rev-vdW-DF2 gives atomic zinc adsorbed on ruthenium (0001) a nearest-neighbour Zn_ads–Ru_surf distance of 2.58 angstrom.